CH3C(O)2CHC(CH2)O adsorbed on Rh(211) | rev-vdW-DF2 | shortest C–Rh bond length between adsorbate and surface 2.12 Å | shortest O–Rh bond length between adsorbate and surface 2.04 Å | maximum C-C bond length within the adsorbate 1.53 Å | longest C–O bond in the adsorbed species 1.43 Å
adsorbed CH3CCCCH2 on Al/Rh-terminated RhAl(110) | rev-vdW-DF2 | shortest C–Rh bond length between adsorbate and surface 2.07 Å | shortest C–Al bond length between adsorbate and surface 2.29 Å | maximum C-C bond length within the adsorbate 1.51 Å